1. a regular Si-Si bond near the interface of SiO2 on Si(001) (model 2), 1.9 Å into the Si from interface 1, total charge 0, reaction: Si-Si + NH3 → Si-NH2 + H-Si: DFT-r2SCAN (remark: one path at one site in one model; an end point may not be fully relaxed; more than one step, with one saddle converged; not checked against measurements) energy of the transition state relative to the neutral site alone and NH3 in the gas 1.96 eV
2. O vacancy close to the Ge(001)/GeO2 interface, 0.6 Å into the amorphous GeO2 from interface 1, total charge 0, reaction: among the atoms of Ge-Ge + NH3, a step that breaks N-H and forms Ge-H: HISS (remark: one path at one site in one model; a more direct path may be much lower; an end point may not be fully relaxed; not checked against measurements) energy of the transition state relative to the neutral site alone and NH3 in the gas 0.04 eV